Calculated properties

* elementary step N₂H₄* + * → NH₂NH* + H* on Ru(10-15): r2SCAN+rVV10//rev-vdW-DF2 (remark: the same calculation in rev-vdW-DF2 missed its lab check) energy barrier for the surface reaction from the adsorbed initial state 0.74 eV, E_TS − E(gas-phase reactant) -1.50 eV